First-principles data

LAK on r2SCAN geometries predicts that a Ga atom (neighbours O at 1.82, 1.88, 1.90, 1.91 and 2.34 Å; nearest metal Ga at 2.77 Å; 4.6 Å from the defect) at an O vacancy (charge +1; the missing O was bonded to 3 Ga; nearest metals Ga at 1.8 Å, Ga at 1.8 Å, Ga at 2.1 Å, Ga at 3.6 Å and Ga at 3.7 Å) in non-crystalline In-Ga oxide of metal composition In:Ga = 1:5 (remark: not checked against measurements; a learned potential made the glass; the isotropic part lacks core polarization; this form is never the stable one in HSE06) has a ⁶⁹Ga isotropic hyperfine coupling constant of 108 MHz, a principal hyperfine parameter A_ii(⁶⁹Ga), smallest by absolute value of 106 MHz, a principal ⁶⁹Ga hyperfine coupling constant of intermediate magnitude of 106 MHz and a largest-magnitude principal value of the ⁶⁹Ga hyperfine tensor of 114 MHz.